Relaxed structures from a DFT study of interstitial B at the 1/2⟨110⟩ edge dislocation in Ag (Fm-3m)

They can include metastable forms and reference structures, such as a clean host or a free molecule. Learned potentials proposed many of the starting structures, and made any amorphous part.

The defect in the dipole's cell (Ag744B), relaxed in PBEsol with the first 498 atoms held:
745
Lattice="44.7243 0 0 0.0742 28.0606 2.4825 0 0 9.93" pbc="T T T"
Ag 2.851 1.278 0.74
Ag 17.828 1.309 0.727
Ag 5.831 1.37 0.713
Ag 8.823 1.406 0.7
Ag 11.834 1.407 0.698
Ag 14.84 1.382 0.706
Ag 21.371 8.113 0.733
Ag 41.619 1.02 0.801
Ag 44.594 1.149 0.772
Ag 20.813 1.187 0.76
Ag 2.205 8.219 0.763
Ag 18.615 8.267 0.823
Ag 4.942 8.344 0.886
Ag 15.89 8.344 0.969
Ag 7.666 8.354 1.034
Ag 10.408 8.318 1.119
Ag 13.159 8.323 1.093
Ag 7.291 3.689 1.427
Ag 10.323 3.689 1.405
Ag 13.361 3.683 1.412
Ag 16.388 3.652 1.448
Ag 22.384 3.413 1.539
Ag 1.283 3.509 1.516
Ag 19.396 3.549 1.497
Ag 4.277 3.631 1.471
Ag 36.99 10.206 1.524
Ag 39.812 10.262 1.542
Ag 37.128 3.201 1.586
Ag 25.353 3.294 1.567
Ag 40.073 3.27 1.574
Ag 43.03 3.377 1.551
Ag 25.702 10.288 1.553
Ag 22.903 10.407 1.585
Ag 42.62 10.367 1.566
Ag 0.684 10.513 1.605
Ag 20.121 10.562 1.635
Ag 3.462 10.659 1.667
Ag 6.243 10.733 1.748
Ag 17.342 10.686 1.708
Ag 42.49 17.479 1.653
Ag 0.55 17.631 1.697
Ag 3.353 17.748 1.724
Ag 20.268 17.665 1.696
Ag 6.171 17.817 1.743
Ag 14.646 17.824 1.748
Ag 17.464 17.769 1.726
Ag 9.02 10.729 1.817
Ag 11.79 10.718 1.832
Ag 14.562 10.723 1.789
Ag 8.997 17.844 1.758
Ag 11.822 17.844 1.761
Ag 8.808 5.973 2.09
Ag 11.844 5.965 2.076
Ag 14.892 5.957 2.115
Ag 17.975 5.896 2.209
Ag 5.738 5.956 2.161
Ag 41.464 5.625 2.344
Ag 23.972 5.651 2.331
Ag 44.409 5.737 2.311
Ag 21.005 5.773 2.288
Ag 2.676 5.865 2.253
Ag 29.819 5.511 2.363
Ag 32.726 5.492 2.366
Ag 35.631 5.503 2.367
Ag 38.542 5.545 2.361
Ag 26.904 5.562 2.354
Ag 41.173 12.672 2.41
Ag 43.964 12.809 2.443
Ag 7.437 27.154 2.445
Ag 10.408 27.176 2.444
Ag 13.383 27.163 2.445
Ag 21.567 12.853 2.458
Ag 2.026 12.96 2.481
Ag 18.78 12.996 2.5
Ag 4.818 13.067 2.527
Ag 43.249 26.849 2.509
Ag 1.503 26.981 2.479
Ag 19.326 27.015 2.471
Ag 4.472 27.089 2.455
Ag 16.354 27.112 2.452
Ag 7.614 13.105 2.576
Ag 10.404 13.104 2.605
Ag 13.193 13.098 2.594
Ag 15.985 13.076 2.55
Ag 43.745 19.926 2.555
Ag 1.839 20.052 2.575
Ag 4.688 20.14 2.578
Ag 18.983 20.08 2.573
Ag 7.549 20.188 2.581
Ag 10.413 20.203 2.584
Ag 13.275 20.193 2.583
Ag 16.134 20.155 2.579
Ag 1.36 1.215 3.238
Ag 4.34 1.331 3.207
Ag 19.32 1.252 3.226
Ag 7.325 1.394 3.187
Ag 10.328 1.41 3.181
Ag 13.339 1.399 3.183
Ag 16.335 1.353 3.197
Ag 31.307 7.837 3.17
Ag 34.17 7.833 3.171
Ag 25.595 7.933 3.179
Ag 28.447 7.867 3.174
Ag 37.033 7.854 3.174
Ag 39.893 7.911 3.177
Ag 22.768 8.042 3.195
Ag 42.737 8.008 3.181
Ag 0.821 8.142 3.21
Ag 40.134 0.966 3.295
Ag 22.304 1.118 3.26
Ag 43.105 1.082 3.269
Ag 19.987 8.192 3.252
Ag 3.578 8.291 3.299
Ag 42.539 15.107 3.282
Ag 0.601 15.26 3.319
Ag 20.211 15.298 3.324
Ag 17.251 8.322 3.375
Ag 6.304 8.363 3.445
Ag 3.395 15.386 3.351
Ag 17.415 15.407 3.36
Ag 6.198 15.457 3.383
Ag 9.004 15.478 3.409
Ag 11.808 15.476 3.415
Ag 14.612 15.46 3.395
Ag 0.195 22.325 3.434
Ag 3.134 22.431 3.405
Ag 6.052 22.502 3.391
Ag 8.961 22.537 3.387
Ag 11.866 22.54 3.388
Ag 14.774 22.515 3.392
Ag 17.692 22.455 3.404
Ag 14.527 8.338 3.522
Ag 9.034 8.334 3.572
Ag 11.785 8.315 3.603
Ag 5.781 3.67 3.93
Ag 8.806 3.692 3.894
Ag 11.843 3.686 3.887
Ag 14.876 3.675 3.91
Ag 23.871 3.349 4.037
Ag 41.549 3.32 4.047
Ag 44.516 3.442 4.017
Ag 20.892 3.481 4.002
Ag 2.778 3.575 3.977
Ag 17.894 3.609 3.955
Ag 27.108 10.249 4.022
Ag 35.578 10.193 3.999
Ag 38.402 10.228 4.015
Ag 24.3 10.341 4.05
Ag 41.218 10.309 4.035
Ag 38.599 3.23 4.064
Ag 44.016 10.436 4.065
Ag 21.511 10.482 4.09
Ag 2.073 10.59 4.115
Ag 18.733 10.634 4.151
Ag 4.852 10.708 4.189
Ag 15.952 10.715 4.233
Ag 43.88 17.557 4.16
Ag 1.949 17.695 4.195
Ag 18.868 17.723 4.195
Ag 4.76 17.789 4.216
Ag 7.584 17.835 4.234
Ag 10.41 17.846 4.244
Ag 13.234 17.837 4.239
Ag 16.056 17.802 4.22
Ag 43.327 24.556 4.23
Ag 1.575 24.684 4.197
Ag 19.252 24.716 4.192
Ag 4.529 24.784 4.176
Ag 7.472 24.844 4.168
Ag 16.298 24.805 4.175
Ag 10.412 24.866 4.168
Ag 13.353 24.854 4.169
Ag 7.633 10.738 4.27
Ag 10.406 10.721 4.314
Ag 13.175 10.72 4.3
Ag 16.433 5.937 4.64
Ag 7.278 5.972 4.6
Ag 10.327 5.968 4.559
Ag 13.363 5.963 4.571
Ag 19.499 5.839 4.736
Ag 4.199 5.92 4.693
Ag 28.363 5.532 4.842
Ag 31.273 5.498 4.847
Ag 34.178 5.494 4.849
Ag 37.086 5.52 4.848
Ag 25.441 5.602 4.827
Ag 40.001 5.581 4.837
Ag 22.495 5.708 4.795
Ag 42.932 5.678 4.812
Ag 1.173 5.801 4.769
Ag 39.773 12.623 4.877
Ag 42.57 12.736 4.909
Ag 22.96 12.776 4.922
Ag 0.633 12.886 4.944
Ag 2.988 27.04 4.948
Ag 5.954 27.127 4.931
Ag 14.869 27.143 4.93
Ag 17.839 27.069 4.942
Ag 8.922 27.17 4.926
Ag 11.896 27.174 4.927
Ag 20.174 12.93 4.96
Ag 3.421 13.022 4.986
Ag 17.383 13.045 5.007
Ag 6.216 13.094 5.035
Ag 41.759 26.784 5.008
Ag 44.739 26.916 4.976
Ag 20.815 26.952 4.968
Ag 9.01 13.107 5.078
Ag 11.798 13.101 5.087
Ag 14.588 13.092 5.058
Ag 0.425 19.994 5.052
Ag 3.261 20.101 5.06
Ag 17.561 20.123 5.059
Ag 6.118 20.168 5.062
Ag 8.981 20.199 5.065
Ag 11.844 20.201 5.067
Ag 14.705 20.178 5.064
Ag 44.594 1.149 5.736
Ag 20.813 1.187 5.725
Ag 2.851 1.278 5.705
Ag 17.828 1.309 5.692
Ag 5.831 1.37 5.678
Ag 8.823 1.406 5.665
Ag 11.834 1.407 5.663
Ag 14.84 1.382 5.671
Ag 29.877 7.848 5.654
Ag 32.739 7.832 5.652
Ag 35.602 7.84 5.655
Ag 27.019 7.895 5.659
Ag 38.464 7.878 5.658
Ag 24.177 7.982 5.667
Ag 41.318 7.954 5.66
Ag 21.371 8.113 5.698
Ag 44.147 8.07 5.673
Ag 2.206 8.219 5.728
Ag 41.145 15.039 5.744
Ag 41.619 1.02 5.766
Ag 18.615 8.267 5.788
Ag 43.932 15.184 5.784
Ag 1.997 15.329 5.818
Ag 4.796 15.429 5.849
Ag 18.814 15.36 5.824
Ag 4.942 8.344 5.851
Ag 15.89 8.344 5.934
Ag 16.013 15.44 5.86
Ag 7.601 15.472 5.88
Ag 10.407 15.479 5.898
Ag 13.21 15.471 5.89
Ag 43.437 22.262 5.939
Ag 1.668 22.382 5.9
Ag 19.157 22.411 5.897
Ag 4.594 22.471 5.879
Ag 7.507 22.523 5.871
Ag 10.414 22.542 5.87
Ag 13.32 22.531 5.872
Ag 16.231 22.489 5.879
Ag 7.666 8.354 5.999
Ag 10.408 8.318 6.084
Ag 13.159 8.323 6.058
Ag 4.277 3.631 6.436
Ag 7.291 3.689 6.392
Ag 10.324 3.689 6.37
Ag 13.361 3.683 6.378
Ag 16.388 3.652 6.413
Ag 25.353 3.294 6.532
Ag 40.073 3.27 6.54
Ag 22.384 3.413 6.504
Ag 43.03 3.377 6.516
Ag 1.283 3.509 6.481
Ag 19.396 3.549 6.462
Ag 36.99 10.206 6.489
Ag 25.702 10.289 6.518
Ag 39.812 10.262 6.507
Ag 42.62 10.367 6.531
Ag 37.128 3.201 6.55
Ag 22.903 10.407 6.55
Ag 0.684 10.512 6.57
Ag 20.121 10.562 6.6
Ag 3.462 10.659 6.632
Ag 42.49 17.479 6.618
Ag 8.942 24.859 6.65
Ag 6.243 10.733 6.713
Ag 17.343 10.687 6.673
Ag 0.55 17.631 6.662
Ag 3.353 17.748 6.689
Ag 20.268 17.665 6.661
Ag 6.171 17.817 6.708
Ag 8.997 17.844 6.723
Ag 11.822 17.844 6.725
Ag 14.646 17.824 6.713
Ag 17.464 17.769 6.691
Ag 0.092 24.622 6.695
Ag 3.054 24.738 6.667
Ag 6.001 24.819 6.653
Ag 14.825 24.834 6.654
Ag 17.773 24.765 6.664
Ag 11.883 24.864 6.651
Ag 9.02 10.73 6.781
Ag 11.79 10.718 6.797
Ag 14.563 10.723 6.754
Ag 11.843 5.965 7.041
Ag 5.738 5.956 7.126
Ag 8.807 5.973 7.055
Ag 14.893 5.957 7.08
Ag 2.676 5.865 7.218
Ag 17.974 5.896 7.174
Ag 29.819 5.511 7.328
Ag 32.726 5.492 7.331
Ag 35.631 5.503 7.332
Ag 38.542 5.546 7.326
Ag 26.904 5.562 7.319
Ag 41.464 5.625 7.309
Ag 23.972 5.651 7.296
Ag 44.409 5.737 7.276
Ag 21.005 5.773 7.252
Ag 41.173 12.673 7.375
Ag 43.964 12.809 7.408
Ag 21.567 12.853 7.423
Ag 2.026 12.96 7.446
Ag 1.503 26.981 7.444
Ag 19.326 27.015 7.436
Ag 4.472 27.089 7.42
Ag 16.354 27.112 7.416
Ag 7.437 27.154 7.41
Ag 10.408 27.176 7.409
Ag 13.383 27.163 7.411
Ag 18.78 12.996 7.465
Ag 4.818 13.067 7.492
Ag 7.614 13.105 7.541
Ag 15.985 13.076 7.515
Ag 43.745 19.926 7.52
Ag 1.839 20.052 7.54
Ag 4.688 20.14 7.543
Ag 18.983 20.08 7.538
Ag 7.549 20.188 7.546
Ag 10.413 20.203 7.549
Ag 13.275 20.193 7.548
Ag 16.134 20.155 7.544
Ag 43.249 26.849 7.474
Ag 10.404 13.104 7.57
Ag 13.192 13.098 7.559
Ag 10.327 1.41 8.146
Ag 13.339 1.398 8.148
Ag 31.307 7.837 8.135
Ag 34.17 7.833 8.136
Ag 25.595 7.933 8.144
Ag 28.447 7.867 8.139
Ag 37.033 7.854 8.139
Ag 39.893 7.911 8.141
Ag 42.737 8.008 8.146
Ag 22.304 1.118 8.225
Ag 43.105 1.082 8.234
Ag 1.36 1.215 8.203
Ag 4.34 1.331 8.172
Ag 19.32 1.252 8.191
Ag 7.325 1.394 8.152
Ag 16.335 1.353 8.162
Ag 22.768 8.043 8.16
Ag 0.821 8.142 8.175
Ag 19.987 8.192 8.217
Ag 42.539 15.107 8.247
Ag 40.134 0.966 8.26
Ag 3.578 8.291 8.264
Ag 17.251 8.322 8.34
Ag 0.601 15.26 8.284
Ag 20.211 15.298 8.289
Ag 3.395 15.386 8.316
Ag 17.414 15.407 8.325
Ag 6.198 15.457 8.348
Ag 6.304 8.363 8.41
Ag 9.004 15.478 8.374
Ag 11.808 15.476 8.38
Ag 14.612 15.46 8.36
Ag 0.196 22.325 8.399
Ag 3.134 22.43 8.37
Ag 6.052 22.502 8.356
Ag 8.961 22.537 8.352
Ag 11.866 22.54 8.353
Ag 14.774 22.515 8.357
Ag 17.692 22.455 8.369
Ag 9.034 8.333 8.537
Ag 14.527 8.338 8.487
Ag 11.785 8.315 8.568
Ag 2.778 3.575 8.942
Ag 17.894 3.609 8.92
Ag 5.782 3.67 8.895
Ag 8.805 3.692 8.86
Ag 11.843 3.686 8.852
Ag 14.877 3.675 8.874
Ag 38.599 3.23 9.029
Ag 23.871 3.349 9.002
Ag 41.55 3.319 9.012
Ag 44.516 3.442 8.982
Ag 20.893 3.481 8.967
Ag 27.108 10.249 8.987
Ag 35.578 10.193 8.964
Ag 38.402 10.228 8.98
Ag 24.3 10.341 9.015
Ag 41.218 10.309 9
Ag 44.016 10.436 9.03
Ag 21.51 10.483 9.055
Ag 2.073 10.59 9.08
Ag 18.732 10.634 9.116
Ag 43.88 17.557 9.124
Ag 4.529 24.783 9.141
Ag 7.472 24.844 9.133
Ag 16.298 24.805 9.14
Ag 10.413 24.866 9.133
Ag 13.353 24.854 9.134
Ag 4.852 10.708 9.154
Ag 7.633 10.737 9.235
Ag 15.952 10.715 9.198
Ag 1.949 17.695 9.159
Ag 18.868 17.723 9.159
Ag 4.761 17.789 9.18
Ag 7.584 17.835 9.198
Ag 10.41 17.847 9.208
Ag 13.234 17.837 9.203
Ag 16.056 17.802 9.184
Ag 43.327 24.556 9.195
Ag 1.575 24.684 9.162
Ag 19.252 24.716 9.157
Ag 10.405 10.721 9.279
Ag 13.175 10.721 9.265
Ag 10.328 5.968 9.524
Ag 13.363 5.963 9.535
Ag 16.434 5.937 9.606
Ag 7.278 5.973 9.566
Ag 1.173 5.801 9.734
Ag 19.5 5.839 9.701
Ag 4.199 5.92 9.658
Ag 28.363 5.532 9.807
Ag 31.273 5.498 9.812
Ag 34.178 5.494 9.814
Ag 37.086 5.52 9.813
Ag 25.441 5.602 9.792
Ag 40.001 5.581 9.802
Ag 22.495 5.708 9.76
Ag 42.932 5.678 9.777
Ag 39.773 12.623 9.842
Ag 42.57 12.736 9.874
Ag 22.961 12.776 9.887
Ag 0.633 12.886 9.909
Ag 20.174 12.93 9.925
Ag 44.739 26.916 9.94
Ag 2.988 27.04 9.912
Ag 20.815 26.952 9.932
Ag 5.954 27.127 9.895
Ag 14.869 27.143 9.894
Ag 17.839 27.069 9.906
Ag 8.921 27.17 9.89
Ag 11.896 27.174 9.892
Ag 3.421 13.022 9.951
Ag 17.383 13.045 9.972
Ag 6.216 13.094 10
Ag 9.01 13.106 10.043
Ag 14.588 13.092 10.023
Ag 0.425 19.994 10.016
Ag 3.261 20.101 10.024
Ag 17.561 20.123 10.023
Ag 6.118 20.168 10.026
Ag 8.981 20.199 10.029
Ag 11.844 20.201 10.031
Ag 14.705 20.178 10.028
Ag 41.759 26.784 9.972
Ag 11.798 13.101 10.052
Ag 29.877 7.848 10.619
Ag 32.739 7.832 10.617
Ag 35.602 7.84 10.62
Ag 27.019 7.895 10.624
Ag 38.464 7.878 10.623
Ag 24.177 7.982 10.632
Ag 41.318 7.954 10.625
Ag 44.147 8.07 10.638
Ag 41.145 15.039 10.708
Ag 43.932 15.184 10.748
Ag 1.997 15.329 10.782
Ag 4.796 15.429 10.813
Ag 16.014 15.439 10.824
Ag 18.814 15.36 10.788
Ag 7.601 15.472 10.844
Ag 4.595 22.471 10.843
Ag 7.507 22.523 10.835
Ag 10.414 22.542 10.834
Ag 13.32 22.531 10.836
Ag 16.231 22.489 10.843
Ag 10.406 15.479 10.862
Ag 13.21 15.471 10.854
Ag 43.437 22.262 10.903
Ag 1.668 22.382 10.864
Ag 19.158 22.411 10.861
Ag 3.054 24.739 11.631
Ag 6.002 24.819 11.617
Ag 14.825 24.834 11.618
Ag 17.773 24.765 11.628
Ag 8.943 24.859 11.614
Ag 11.883 24.864 11.615
Ag 0.092 24.622 11.659
Ag 32.708 0.848 0.815
Ag 26.775 0.944 0.804
Ag 29.742 0.874 0.812
Ag 35.677 0.866 0.816
Ag 38.653 0.928 0.823
Ag 23.793 1.058 0.792
Ag 28.516 10.217 1.531
Ag 31.34 10.187 1.517
Ag 34.165 10.185 1.514
Ag 28.308 3.214 1.576
Ag 31.248 3.172 1.581
Ag 34.185 3.167 1.582
Ag 39.714 17.344 1.588
Ag 25.834 17.377 1.587
Ag 23.056 17.519 1.652
Ag 30.037 19.677 2.238
Ag 32.788 19.705 2.18
Ag 35.534 19.674 2.229
Ag 32.761 12.549 2.345
Ag 27.154 12.608 2.388
Ag 29.958 12.56 2.361
Ag 35.566 12.554 2.353
Ag 38.373 12.586 2.379
Ag 24.355 12.707 2.421
Ag 27.307 19.691 2.357
Ag 38.254 19.671 2.361
Ag 24.575 19.813 2.486
Ag 40.98 19.774 2.488
Ag 31.275 26.613 2.541
Ag 34.276 26.61 2.543
Ag 28.28 26.659 2.531
Ag 40.276 26.731 2.543
Ag 25.279 26.767 2.53
Ag 22.3 26.89 2.503
Ag 21.801 19.96 2.55
Ag 37.299 26.66 2.565
Ag 28.582 14.942 3.201
Ag 31.375 14.923 3.169
Ag 34.162 14.922 3.159
Ag 36.956 14.925 3.19
Ag 25.786 15.012 3.242
Ag 39.751 14.984 3.239
Ag 28.256 0.908 3.292
Ag 31.224 0.86 3.296
Ag 34.195 0.857 3.298
Ag 37.163 0.891 3.301
Ag 25.286 0.996 3.281
Ag 22.998 15.148 3.286
Ag 20.62 22.357 3.426
Ag 26.591 22.118 3.528
Ag 23.577 22.234 3.464
Ag 41.95 22.197 3.484
Ag 29.717 22.071 3.605
Ag 38.922 22.092 3.566
Ag 32.763 22.067 3.652
Ag 35.86 22.055 3.658
Ag 32.776 17.303 3.945
Ag 29.928 10.199 4.004
Ag 32.753 10.185 3.995
Ag 27.217 17.323 4.032
Ag 30.001 17.294 3.979
Ag 35.548 17.287 3.959
Ag 38.324 17.305 4.031
Ag 29.779 3.191 4.061
Ag 32.717 3.168 4.064
Ag 35.655 3.181 4.066
Ag 26.833 3.252 4.054
Ag 24.443 17.442 4.105
Ag 41.103 17.404 4.105
Ag 21.663 17.594 4.158
Ag 22.214 24.594 4.221
Ag 31.251 24.345 4.305
Ag 34.299 24.333 4.309
Ag 28.211 24.366 4.265
Ag 37.347 24.354 4.318
Ag 40.347 24.43 4.275
Ag 25.195 24.465 4.256
Ag 31.404 19.706 4.659
Ag 34.159 19.7 4.657
Ag 31.361 12.551 4.831
Ag 34.165 12.551 4.827
Ag 36.97 12.565 4.846
Ag 28.661 19.674 4.754
Ag 36.891 19.663 4.77
Ag 25.751 12.647 4.885
Ag 28.555 12.578 4.854
Ag 25.942 19.744 4.911
Ag 39.612 19.71 4.913
Ag 42.357 19.849 5.012
Ag 23.192 19.887 5.008
Ag 20.395 20.023 5.046
Ag 29.768 26.639 5.022
Ag 32.78 26.615 5.032
Ag 35.785 26.627 5.034
Ag 26.782 26.706 5.011
Ag 38.782 26.684 5.036
Ag 23.793 26.823 4.997
Ag 32.773 14.918 5.643
Ag 29.978 14.918 5.665
Ag 35.561 14.921 5.654
Ag 38.354 14.946 5.697
Ag 27.178 14.96 5.702
Ag 24.389 15.074 5.748
Ag 29.742 0.879 5.776
Ag 32.707 0.853 5.778
Ag 35.683 0.876 5.784
Ag 38.65 0.926 5.782
Ag 26.769 0.952 5.772
Ag 23.794 1.057 5.754
Ag 21.605 15.225 5.789
Ag 22.094 22.296 5.925
Ag 28.085 22.087 6.009
Ag 40.444 22.137 6.002
Ag 25.071 22.171 5.973
Ag 31.228 22.111 6.106
Ag 34.349 22.067 6.116
Ag 37.395 22.064 6.09
Ag 31.393 17.28 6.431
Ag 34.166 17.307 6.423
Ag 28.308 3.216 6.543
Ag 31.248 3.173 6.547
Ag 34.184 3.169 6.549
Ag 28.516 10.215 6.493
Ag 31.34 10.186 6.479
Ag 34.166 10.184 6.476
Ag 28.597 17.282 6.477
Ag 36.939 17.29 6.475
Ag 39.715 17.344 6.553
Ag 25.824 17.374 6.555
Ag 23.053 17.518 6.618
Ag 26.69 24.416 6.75
Ag 23.702 24.53 6.719
Ag 41.84 24.491 6.734
Ag 20.73 24.658 6.687
Ag 32.81 24.346 6.804
Ag 35.836 24.345 6.802
Ag 29.684 24.362 6.767
Ag 38.85 24.384 6.777
Ag 32.799 19.704 7.124
Ag 29.982 19.605 7.166
Ag 35.534 19.688 7.189
Ag 29.956 12.549 7.324
Ag 32.764 12.539 7.308
Ag 35.568 12.553 7.316
Ag 38.373 12.587 7.344
Ag 27.285 19.7 7.329
Ag 38.254 19.673 7.326
Ag 27.152 12.604 7.353
Ag 24.355 12.708 7.387
Ag 24.564 19.815 7.453
Ag 40.981 19.774 7.453
Ag 21.797 19.96 7.516
Ag 31.27 26.613 7.504
Ag 34.294 26.629 7.521
Ag 28.265 26.677 7.506
Ag 37.29 26.654 7.521
Ag 40.272 26.73 7.505
Ag 25.283 26.765 7.489
Ag 22.302 26.889 7.465
Ag 31.375 14.898 8.129
Ag 34.167 14.912 8.123
B 31.302 21.083 8.061
Ag 28.578 14.927 8.165
Ag 36.957 14.928 8.156
Ag 25.785 15.014 8.209
Ag 39.751 14.984 8.204
Ag 28.263 0.903 8.256
Ag 31.224 0.855 8.26
Ag 34.185 0.852 8.262
Ag 37.175 0.906 8.274
Ag 25.279 1.005 8.251
Ag 22.998 15.148 8.253
Ag 23.572 22.237 8.431
Ag 41.951 22.196 8.449
Ag 20.619 22.357 8.391
Ag 26.556 22.133 8.492
Ag 38.929 22.094 8.53
Ag 29.467 22.104 8.555
Ag 35.914 22.07 8.606
Ag 33.036 22.142 8.687
Ag 29.999 17.257 8.934
Ag 32.782 17.267 8.9
Ag 35.549 17.291 8.923
Ag 26.836 3.249 9.02
Ag 29.78 3.188 9.028
Ag 32.715 3.164 9.031
Ag 35.651 3.179 9.031
Ag 29.927 10.195 8.97
Ag 32.753 10.181 8.96
Ag 27.222 17.327 8.999
Ag 38.325 17.306 8.996
Ag 24.444 17.444 9.072
Ag 41.103 17.404 9.071
Ag 21.664 17.595 9.124
Ag 31.235 24.291 9.238
Ag 40.35 24.431 9.238
Ag 25.179 24.479 9.223
Ag 22.21 24.596 9.186
Ag 28.152 24.407 9.269
Ag 34.397 24.398 9.324
Ag 37.369 24.37 9.283
Ag 34.171 19.685 9.647
Ag 31.415 19.606 9.681
Ag 36.895 19.668 9.737
Ag 31.36 12.543 9.797
Ag 34.164 12.546 9.793
Ag 28.555 12.574 9.822
Ag 36.97 12.565 9.812
Ag 28.668 19.661 9.752
Ag 25.753 12.65 9.852
Ag 25.945 19.75 9.877
Ag 39.614 19.711 9.878
Ag 42.357 19.849 9.977
Ag 23.195 19.89 9.974
Ag 20.397 20.024 10.012
Ag 29.779 26.624 9.979
Ag 32.765 26.6 9.982
Ag 26.761 26.728 9.989
Ag 35.821 26.665 10.02
Ag 38.791 26.693 10.002
Ag 23.786 26.83 9.963
Ag 29.979 14.917 10.63
Ag 32.768 14.912 10.607
Ag 35.557 14.92 10.618
Ag 38.353 14.947 10.663
Ag 27.184 14.967 10.669
Ag 24.392 15.076 10.714
Ag 21.605 15.225 10.753
Ag 25.076 22.176 10.946
Ag 22.093 22.298 10.891
Ag 31.24 22.038 11.042
Ag 28.123 22.09 11.049
Ag 40.444 22.138 10.969
Ag 37.394 22.068 11.066
Ag 34.368 22.063 11.161
Ag 28.616 17.298 11.449
Ag 31.391 17.288 11.405
Ag 34.158 17.297 11.389
Ag 36.934 17.289 11.438
Ag 29.736 24.334 11.724
Ag 32.77 24.318 11.737
Ag 26.683 24.419 11.726
Ag 38.854 24.387 11.746
Ag 23.699 24.532 11.687
Ag 41.841 24.491 11.7
Ag 20.729 24.659 11.654
Ag 35.855 24.354 11.79
